Computed values

Formula  Symmetry  Method  Result
Zr2TaC3  I4/mmm  r²SCAN  resistivity–mean free path product along the worst axis 13.9 ×10⁻¹⁶ Ω m²
monoclinic Co5Ir3  C2/c  r²SCAN  resistivity–mean free path product along the worst axis 14.6 ×10⁻¹⁶ Ω m²; current spin polarisation P -41 %
hexagonal CeNiSn  P63/mmc  r²SCAN  resistivity–mean free path product along the worst axis 32.8 ×10⁻¹⁶ Ω m²
hexagonal FrZn3F9  P6/mmm  r²SCAN  resistivity–mean free path product along the worst axis 28.0 ×10⁻¹⁶ Ω m²